[r2SCAN] Al4AsN3 (Pm-3m) (remark: doubtful: the cell and its end members may not have kept one structure): mixing enthalpy with respect to Fm-3m AlN and Fm-3m AlAs = 800.2 meV per atom